{"formula": "monoclinic Na2ZnSn4Ge", "sg": "Cc", "xc": "r2SCAN meta-GGA", "bulk modulus B_0 [GPa]": 42}
{"formula": "monoclinic Gd2GeO5", "sg": "P21/c", "xc": "r2SCAN meta-GGA", "bulk modulus B_0 [GPa]": 114}